Computed values

1. C54 Al2Ru, +1.5% uniaxial strain along [010]: HSE06 mean atomic volume 14 A^3/atom
2. Mg2CuGaSe4 in I-42m: PBEsol (remark: without LO-TO splitting) ω_max(Γ) 302 cm^-1
3. CrRh3 in Pm-3m: r²SCAN ΔHf -0.1 eV atom⁻¹
4. ZnHg2Be2S5 in I-4m2: PBEsol softest optical mode frequency at q = 0 (negative if unstable) 24.46 cm^-1